Simulation summary

| Crystal | Space group | System | Method | Atomic volume [Å^3/atom] |
|---|---|---|---|---|
| Pd5Bi | Cmme | +1.5% uniaxial strain along [100] | HSE06 | 16.3 |